Computed values

With SevenNet-0+D3(BJ) (machine-learned potential), we obtain for C26H16Se2 (P2/c) (remark: doubtful: it relaxed to a cell whose proportions differ from the given one's by over 8%) a G_VRH of 2.79 GPa, a Hill-averaged Young's modulus of 7.48 GPa and a Voigt-Reuss-Hill Poisson ratio ν_VRH of 0.342. Calculations on IrMnRhTa (I-4m2) with PET-OMat-S (machine-learned potential) (remark: doubtful: it relaxed to a cell whose proportions differ from the given one's by over 8%) yield a G_VRH of 79.42 GPa, a Hill-averaged Young's modulus of 210.4 GPa, a Voigt-Reuss-Hill Poisson ratio ν_VRH of 0.325, a longitudinal wave velocity of the polycrystalline aggregate of 4.569 km s⁻¹, a transverse elastic wave velocity in the polycrystal of 2.329 km s⁻¹ and a θD^el of 314.6 K. Calculations on Ag4Al3Cu (P2/m) with EAM (force field) yield a G_VRH of 32.78 GPa, a Hill-averaged Young's modulus of 89.48 GPa, a Voigt-Reuss-Hill Poisson ratio ν_VRH of 0.365, a longitudinal wave velocity of the polycrystalline aggregate of 4.586 km s⁻¹, a transverse elastic wave velocity in the polycrystal of 2.115 km s⁻¹ and a θD^el of 279.7 K. With MACE-MPA-0 (machine-learned potential), we obtain for HgZnSSe (P63mc) a G_VRH of 18.79 GPa, a Hill-averaged Young's modulus of 50.32 GPa, an elastic stiffness c11 of 76.47 GPa, an elastic stiffness c12 of 41.68 GPa, an elastic stiffness c13 of 33.19 GPa and an elastic stiffness c33 of 101.4 GPa. Calculations on PdCo2Sn2 (Pmma) with MACE-MPA-0 (machine-learned potential) yield a G_VRH of 55.39 GPa, a Hill-averaged Young's modulus of 145.6 GPa, a Voigt-Reuss-Hill Poisson ratio ν_VRH of 0.314, a longitudinal wave velocity of the polycrystalline aggregate of 4.614 km s⁻¹, a transverse elastic wave velocity in the polycrystal of 2.403 km s⁻¹ and a θD^el of 317.8 K. Calculations on Pt7Ti (P-6m2) with PET-OMat-S (machine-learned potential) yield a G_VRH of 62.42 GPa, a Hill-averaged Young's modulus of 172.1 GPa, an elastic stiffness c11 of 325.5 GPa, an elastic stiffness c12 of 199.5 GPa, an elastic stiffness c13 of 179.9 GPa and an elastic stiffness c33 of 349.4 GPa. Calculations on BiOF (bismuth oxide fluoride) (R-3m) (in the HoOF lattice) with DFT-r2SCAN yield a G_VRH of 41.07 GPa, a Hill-averaged Young's modulus of 116.4 GPa, an elastic stiffness c11 of 291.1 GPa, an elastic stiffness c12 of 203.2 GPa and an elastic stiffness c13 of 201.4 GPa. With rVV10, we obtain for C12H4F4At2O2 (P-1) a G_VRH of 4.59 GPa, a Hill-averaged Young's modulus of 12.38 GPa and a Voigt-Reuss-Hill Poisson ratio ν_VRH of 0.348. Calculations on S4SnW (R3m) with r2SCAN+rVV10 yield a G_VRH of 28.49 GPa, a Hill-averaged Young's modulus of 71.13 GPa and a Voigt-Reuss-Hill Poisson ratio ν_VRH of 0.248. Calculations on K2Na2PoS (P4/nmm) with DFT-PBEsol yield a G_VRH of 9.54 GPa, a Hill-averaged Young's modulus of 24.61 GPa, an elastic stiffness c11 of 35.01 GPa, an elastic stiffness c12 of 5.46 GPa and an elastic stiffness c13 of 15.69 GPa. With rigid-ion Morse (force field), we obtain for MgAl2TiO6 (P-3m1) a G_VRH of 77.74 GPa, a Hill-averaged Young's modulus of 197.5 GPa, an elastic stiffness c11 of 332.1 GPa, an elastic stiffness c12 of 148.1 GPa, an elastic stiffness c13 of 82.46 GPa and an elastic stiffness c33 of 144.4 GPa. Calculations on Sb3Si (R-3m) with PET-MAD-S 1.6 (machine-learned potential) yield a G_VRH of 10.61 GPa, a Hill-averaged Young's modulus of 28.59 GPa, an elastic stiffness c11 of 90.58 GPa, an elastic stiffness c12 of 31.18 GPa, an elastic stiffness c13 of 18.81 GPa and an elastic stiffness c33 of 25.21 GPa. Calculations on Pt4W (I4/m) with EAM (force field) yield a G_VRH of 37.44 GPa, a Hill-averaged Young's modulus of 106.3 GPa, an elastic stiffness c11 of 266.3 GPa, an elastic stiffness c12 of 199.4 GPa, an elastic stiffness c13 of 206.6 GPa and an elastic stiffness c33 of 244.1 GPa. Calculations on Mn7Ru (I4/mmm) with MACE-MPA-0 (machine-learned potential) (remark: not the ground state) yield a G_VRH of 71.51 GPa, a Hill-averaged Young's modulus of 183.4 GPa, an elastic stiffness c11 of 209.3 GPa, an elastic stiffness c12 of 108.1 GPa, an elastic stiffness c13 of 120.1 GPa and an elastic stiffness c33 of 157.6 GPa. Calculations on In4O11Ta2 (P-1) with SevenNet-0 (machine-learned potential) yield a G_VRH of 46.63 GPa, a Hill-averaged Young's modulus of 120.8 GPa, a Voigt-Reuss-Hill Poisson ratio ν_VRH of 0.295, a longitudinal wave velocity of the polycrystalline aggregate of 4.655 km s⁻¹, a transverse elastic wave velocity in the polycrystal of 2.508 km s⁻¹ and a θD^el of 353.2 K. With PET-OMat-S (machine-learned potential), we obtain for ScSe2Tl (R-3m) a G_VRH of 24.05 GPa, a Hill-averaged Young's modulus of 60.75 GPa, an elastic stiffness c11 of 75.12 GPa, an elastic stiffness c12 of 22.62 GPa, an elastic stiffness c13 of 27.77 GPa and an elastic stiffness c33 of 78.63 GPa. Calculations on Fe3Ge2Zn (P6/mmm) with PET-OMat-S (machine-learned potential) yield a G_VRH of 71.52 GPa, a Hill-averaged Young's modulus of 179.6 GPa, an elastic stiffness c11 of 242.8 GPa, an elastic stiffness c12 of 87.23 GPa, an elastic stiffness c13 of 47.00 GPa and an elastic stiffness c33 of 255.7 GPa. With SevenNet-l3i5 (machine-learned potential), we obtain for Al2GaLuN4 (Cmmm) a G_VRH of 86.11 GPa, a Hill-averaged Young's modulus of 226.9 GPa, a Voigt-Reuss-Hill Poisson ratio ν_VRH of 0.318, a longitudinal wave velocity of the polycrystalline aggregate of 6.643 km s⁻¹, a transverse elastic wave velocity in the polycrystal of 3.433 km s⁻¹ and a θD^el of 529.8 K. With PET-OMat-S (machine-learned potential), we obtain for Ag3BiSe4 (I-42m) a G_VRH of 9.20 GPa, a Hill-averaged Young's modulus of 25.80 GPa, an elastic stiffness c11 of 51.65 GPa, an elastic stiffness c12 of 40.45 GPa, an elastic stiffness c13 of 40.60 GPa and an elastic stiffness c33 of 50.46 GPa. Calculations on PbTe4Zn2 (I-42m) with PET-OMAD-S (machine-learned potential) yield a G_VRH of 15.16 GPa, a Hill-averaged Young's modulus of 39.59 GPa, an elastic stiffness c11 of 54.83 GPa, an elastic stiffness c12 of 35.22 GPa, an elastic stiffness c13 of 26.75 GPa and an elastic stiffness c33 of 34.49 GPa. With MACE-MPA-0 (machine-learned potential), we obtain for Co7Mn (P-6m2) a G_VRH of 82.86 GPa, a Hill-averaged Young's modulus of 211.5 GPa, an elastic stiffness c11 of 273.8 GPa, an elastic stiffness c12 of 117.7 GPa, an elastic stiffness c13 of 73.98 GPa and an elastic stiffness c33 of 339.1 GPa. With PET-MAD-S 1.6 (machine-learned potential), we obtain for PbSn4Te5 (R-3m) a G_VRH of 20.52 GPa, a Hill-averaged Young's modulus of 52.16 GPa, an elastic stiffness c11 of 64.37 GPa, an elastic stiffness c12 of 18.48 GPa, an elastic stiffness c13 of 30.94 GPa and an elastic stiffness c33 of 52.29 GPa. Calculations on AsBiGa2 (I-42d) with DFT-PBEsol yield a G_VRH of 29.89 GPa, a Hill-averaged Young's modulus of 75.60 GPa, an elastic stiffness c11 of 81.98 GPa, an elastic stiffness c12 of 38.71 GPa, an elastic stiffness c13 of 40.08 GPa and an elastic stiffness c33 of 79.76 GPa. With PET-MAD-S 1.6 (machine-learned potential), we obtain for F6LiRbTi (P312) a G_VRH of 13.67 GPa, a Hill-averaged Young's modulus of 35.55 GPa, an elastic stiffness c11 of 52.31 GPa, an elastic stiffness c12 of 21.13 GPa, an elastic stiffness c13 of 19.03 GPa and an elastic stiffness c33 of 45.19 GPa.